| Crystal | Symmetry | Method | GH [GPa] | Polycrystalline Young's modulus (Hill) [GPa] | Elastic modulus C11 [GPa] | Elastic modulus C12 [GPa] | Elastic modulus C13 [GPa] | Elastic modulus C33 [GPa] |
|---|---|---|---|---|---|---|---|---|
| In₂GaSbAs₂ | P3m1, no. 156 | PBE | 24.88 | 63.27 | 81.96 | 30.28 | 24.49 | 92.91 |